DFT results

TiAlN2 in I41/amd, I interstitial (I_i), metastable kick-out configuration, I on an N site with that N pushed out, coordinated by 3 Al, 3 Ti and 11 N, N relaxed off-lattice, 0.10 Å from nearest ideal N site; PBEsol on rescaled r2SCAN geometries (remark: not checked against measurements; the small cell strains the interstitial, raising its energy); energy above the r2SCAN-preferred site, which has I next to 3 Al, 3 Ti and 11 N with host N pushed off the lattice sites, without zero-point energy: 0.10 eV
Zn_1 on Ru(0001); GGA-PBEsol (remark: the same calculation in r2SCAN+rVV10 missed its lab check on barriers); lowest hopping diffusion barrier: 0.099 eV
Mg3CdTe4 in P-43m, Cr on Mg's site, an ordered alloy, with the pure elements as reservoirs; r2SCAN+rVV10 with HSE06 band edges (remark: not checked against measurements); midgap formation energy: 2.21 eV; most stable charge state with the Fermi level at midgap: 0.00 e
interstitial O near the interface of Al2O3 on Al0.25Ga0.75N(0001), 5.4 Å into the Al0.25Ga0.75N from interface 2, the N face, (000-1), of Al0.25Ga0.75N against Al2O3, bonded to 2 Al + 2 Ga at charge +2, bonded to 2 Al + 1 N at charge 0; HSE (remark: one site in one model; includes a wider rearrangement of the stack; the defect moves or rebonds away from this site; this method missed its lab check); effective correlation energy U (negative for negative-U behavior), charge state +1: -0.20 eV